First-principles data

formula  space group  system  theory  result
rhombohedral bismuth selenide  R-3m, #166  uniaxial strain ε = +1% along [11-20]  PET-OMat-S+D3(BJ) (machine-learned potential)  energy relative to the unstrained cell 0.505 meV/atom; uniaxial stress, positive in tension 0.557 GPa
cubic Cs2CrBr6  Fm-3m, #225  uniaxial strain ε = +3% along [110]  TPSS  density of states within about 0.2 eV of the Fermi level 1.555 states/eV per atom; spin polarisation near the Fermi level 52.05 %; largest spin moment on one atom 2.652 μB